Computed values

With DFT (PBEsol), we obtain for a germanium substitutional on molybdenum in rhombohedral MoS2 (1 out of 16) a theoretical maximum gap around the Fermi energy of 0.883 eV and a theoretical electronic gap between occupied and empty levels of 0.000 eV.